Simulation summary

crystal; space group; system; method; conduction-band deformation potential [eV]
AgBe2AlTe4; I-42m, tetragonal; -; strained cells' levels (r²SCAN, without spin-orbit coupling); 0.5
HgGaAlSe4; I-4, tetragonal; -; strained cells' levels (r²SCAN, without spin-orbit coupling); 4.2
LiBO2; I-42d; -; strained cells' levels (r²SCAN, without spin-orbit coupling); 3.3
CdIn2Se4 (cadmium indium selenide); I-42m, tetragonal; -; strained cells' levels (r²SCAN, without spin-orbit coupling); 2.5
BaCuScTe3; Cmcm, orthorhombic; -; strained cells' levels (r²SCAN, without spin-orbit coupling); 1.2
ordered Sc2Se0.5S2.5; Cm, monoclinic; temperature: 600, bands: hse06, carriers: electrons, doping: 19; strained cells' levels (r²SCAN, without spin-orbit coupling); 3.2
YSc2N3; P-3m1, trigonal; -; strained cells' levels (r²SCAN, without spin-orbit coupling); 4.8
WFeSi; F-43m; -; strained cells' levels (r²SCAN, without spin-orbit coupling); 2.3
Ag2MgGeO4; I-4; -; strained cells' levels (r²SCAN, without spin-orbit coupling); 2.4
BaLa2O4; Pnma, orthorhombic; -; strained cells' levels (r²SCAN, without spin-orbit coupling); 2.5
AlThSbO6; P312; -; strained cells' levels (r²SCAN, without spin-orbit coupling); 5.5
Cu2GaAlSe4; I-4; -; strained cells' levels (r²SCAN, without spin-orbit coupling); 6.5
Rb2Zn3SiAs4; C222, orthorhombic; -; strained cells' levels (r²SCAN, without spin-orbit coupling); 4.7
BeCdSi2P4; I-4, tetragonal; -; strained cells' levels (r²SCAN, without spin-orbit coupling); 1.9
MgBeSn2P4; I-4, tetragonal; -; strained cells' levels (r²SCAN, without spin-orbit coupling); 1.7
ordered AgGaTe0.5S1.5; C2, monoclinic; -; strained cells' levels (r²SCAN, without spin-orbit coupling); 5.8
K2AuSb; Cmcm, orthorhombic; -; strained cells' levels (r²SCAN, without spin-orbit coupling); 1.3
AgZn2InTe4; I-4, tetragonal; temperature: 900, bands: hse06, carriers: electrons, doping: 19; strained cells' levels (r²SCAN, without spin-orbit coupling); 5.4
MgSiAsP; Cc, monoclinic; temperature: 600, bands: hse06, carriers: electrons, doping: 19; strained cells' levels (r²SCAN, without spin-orbit coupling); 3.2
ordered AgInSe0.5S1.5; C2, monoclinic; -; strained cells' levels (r²SCAN, without spin-orbit coupling); 4.2
CuIn5Se4S4; C2, monoclinic; temperature: 600, bands: hse06, carriers: electrons, doping: 19; strained cells' levels (r²SCAN, without spin-orbit coupling); 2.7
CuAu-ordered copper indium sulfide; P-4m2, tetragonal; -; strained cells' levels (r²SCAN, without spin-orbit coupling); 4.9
YAgTe2; P-421m; -; strained cells' levels (r²SCAN, without spin-orbit coupling); 0.6
ordered CuIn0.5Al0.5SeS; P1, triclinic; -; strained cells' levels (r²SCAN, without spin-orbit coupling); 5.4
Ge3P4; I-42m, tetragonal; temperature: 600, bands: hse06, carriers: electrons, doping: 19; strained cells' levels (r²SCAN, without spin-orbit coupling); 2.2
Sc4C3; I-43d, cubic; temperature: 300, bands: hse06, carriers: electrons, doping: 19; strained cells' levels (r²SCAN, without spin-orbit coupling); 3.7
MgZn2Se3; Imm2, orthorhombic; -; strained cells' levels (r²SCAN, without spin-orbit coupling); 5.2
Bi3SbO7; P-1, triclinic; -; strained cells' levels (r²SCAN, without spin-orbit coupling); 2.8
ZrSnSe4; P-3m1; temperature: 900, bands: hse06, carriers: electrons, doping: 19; strained cells' levels (r²SCAN, without spin-orbit coupling); 1.3
Li5BiS4; Immm, orthorhombic; -; strained cells' levels (r²SCAN, without spin-orbit coupling); 3.7
half-Heusler ScNiSb; -; -; strained cells' levels (r²SCAN, without spin-orbit coupling); 0.8
scheelite strontium tungstate; I4_1/a, tetragonal; -; strained cells' levels (r²SCAN, without spin-orbit coupling); 0.8